Simulation summary

According to PBEsol ΔSCF on r2SCAN+rVV10 geometries, a Si atom (in a molecule with no bond to the surface; bonded to N and 3 C) of intact adsorbed SiMe3(NMe2) on hydroxylated α-Al2O3(0001), with 15.3 bridging OH per nm² (coverage 0.73 per nm²) (remark: not checked against measurements) has a Si 2p3/2 BE shift relative to gas-phase TMSDMA (Si bonded to N and 3 C) of -0.62 eV.
According to binary-encounter-Bethe (BEB) theory on G0W0 levels//ωB97X-D3(BJ), gaseous BCl3(py) (name: trichloro(pyridine)boron) (remark: not checked against measurements) has a 12 eV total electron ionisation (EI) cross-section of 0.965 Å², a 15 eV total electron ionisation (EI) cross-section of 4.01 Å², a 20 eV total electron ionisation (EI) cross-section of 9.58 Å², a 30 eV total electron ionisation (EI) cross-section of 17.6 Å², a 50 eV total electron ionisation (EI) cross-section of 24.1 Å² and a 70 eV total electron ionisation (EI) cross-section of 25.2 Å².
At the DFT (PBEsol) level, a single Au adatom on monolayer h-BN under 3% of biaxial tension (remark: the same calculation in r2SCAN+rVV10 missed its lab check on barriers) shows a hopping diffusion barrier E_hop along the lowest-barrier direction of 0.041 eV.
At the DD-PBE0 on HSE06 geometries level, a Sc-on-Al substitution complexed with a S-on-N substitution in 2H-AlN (charge 0, spin 1/2, about Cs symmetry, nucleus: Al with 4 N at 1.84 to 1.91 Å, 3.1 Å from the atom with the most spin, mean of 2 alike) (remark: the sign means little, as η is near 1) shows a ²⁷Al quadrupolar coupling constant of -3.90 MHz.
At the r2SCAN meta-GGA level, an O atom (bonded to 1 In, 1 Ga and 1 Zn; 3.25 Å from the defect) at an O vacancy with one H 2.6 Å away (charge -1; as H on metal; the missing O was bonded to 3 In; the metals nearest to the vacant site are In at 1.5 Å, In at 2.0 Å, In at 2.3 Å, Ga at 3.1 Å and Zn at 3.2 Å) in amorphous multicomponent oxide with In, Ga and Zn cations in a mole ratio of 2:3:1 (remark: not checked against measurements; a learned potential made the glass; metals trap two of the electrons, and in HSE06 such forms are almost never as stable as charge +1; without the cell's charged background, about 0.2 eV higher per unit of positive charge; with the core hole its sign may differ) shows an initial-state contribution to the O 1s binding energy shift from the average over O atoms in the defect-free film of -0.06 eV and an initial-state ΔBE(O 1s) vs. the same atom without the defect of 0.09 eV.
According to LC-ωPBE-D3(BJ)/SMD//B3LYP-D4 with no outer waters, the aqueous conversion of [Hf(C6H5O)(OH)(H2O)6]²⁺ (dodecahedral, singlet, ligand bound by 1 phenolic O) to [Hf(C6H5O)(OH)(H2O)5]²⁺ (pentagonal bipyramidal, singlet, ligand bound by 1 phenolic O) (balanced by liquid water; ligand, in any protonation state: phenolate) (remark: not checked against measurements) has a ΔG° at 25 °C of 3.3 kJ mol⁻¹.
At the r2SCAN+rVV10 level, the reaction O-SiHCl(OH)* + H2O → O-SiH(OH)2* + HCl (co-reactant's ligand exchange; following O-H* + SiHCl3 → O-SiHCl2* + HCl and then O-SiHCl2* + H2O → O-SiHCl(OH)* + HCl; the grafted Si is bonded to one O of the surface) on α-cristobalite SiO2(101) surface with 4.9 single silanol groups/nm² (1.63 nm² surface cell) shows a Δμ_⊥ per cell after the step vs. the surface before it (positive outward, any gas product removed) of 0.07 e Å.
At the rev-vdW-DF2//r2SCAN+rVV10 level, the etch step *ZnF + HF(g) → *ZnF-F + H (on 1 S) (HF splitting its H-F bond; once the site has reacted with 1 HF) on zinc blende ZnS(110), unpassivated (surface unit cell of 1.22 nm²) (remark: not checked against measurements) shows an adsorption energy of the unreacted molecule (negative = exothermic) of -1.13 eV and a ΔE from the separated reactants to the product of -0.21 eV.